Computed values

We ran PBEsol on Sn substituting for As (next to 3 Ga and 1 In) in InGaPAs (space group P3m1) (12.5% Sn) and found that its theoretical gap between the highest occupied and lowest unoccupied levels is 0.000 eV. When neutral Se_{Sb} (next to 1 Se and 5 Te) in ordered Sb2Se0.5Te2.5 (space group P-1, triclinic) (30-atom cell) is calculated with PBEsol, the theoretical gap between the highest occupied and lowest unoccupied levels is 0.000 eV. When neutral Ge_{Si} (next to 3 C and 1 Ge) in GeSi5C5Sn (space group Cm, monoclinic) (36-atom cell) is calculated with PBEsol, the theoretical gap between the highest occupied and lowest unoccupied levels is 0.019 eV. We ran PBEsol on a neutral As vacancy (site 6 of 6) in InGaAs2 (space group P3m1) (36-atom cell) and found that its theoretical gap between the highest occupied and lowest unoccupied levels is 0.000 eV.